Calculated properties

Crystal, Symmetry, Theory, Inverse range of the screening [Å⁻¹]
AgAlCdTe3, Cm, a fit to the RPA's screening (on r2SCAN's bands), 1.14
ordered CdTe0.25Se0.75, P-43m, a fit to the RPA's screening (on r2SCAN's bands), 1.16
BaLaCuTe3, Pnma, a fit to the RPA's screening (on r2SCAN's bands), 1.19
O5Sc2Sr2, Pbam, a fit to the RPA's screening (on r2SCAN's bands), 1.40
Cd2MgTe3, Imm2, a fit to the RPA's screening (on r2SCAN's bands), 1.11
CdHfN2, P3m1, a fit to the RPA's screening (on r2SCAN's bands), 1.43
1:2 ordered perovskite barium magnesium niobate, -, a fit to the RPA's screening (on r2SCAN's bands), 1.42
ordered ZnTe0.25S0.75, P-43m, a fit to the RPA's screening (on r2SCAN's bands), 1.25
BaCa2O3, P-3m1, a fit to the RPA's screening (on r2SCAN's bands), 1.40
Mg2HgF6, P-31m, a fit to the RPA's screening (on r2SCAN's bands), 1.43
In2P4SnZn, I-4, a fit to the RPA's screening (on r2SCAN's bands), 1.20
high-temperature Ge3Ru2, -, a fit to the RPA's screening (on r2SCAN's bands), 1.44
ordered ZnSe0.2S0.8, I-4m2, a fit to the RPA's screening (on r2SCAN's bands), 1.27
Zn2SeS, P-4m2, a fit to the RPA's screening (on r2SCAN's bands), 1.25
Cu2Se3Si, Cc, a fit to the RPA's screening (on r2SCAN's bands), 1.25
CaLu2O4, Pnma, a fit to the RPA's screening (on r2SCAN's bands), 1.46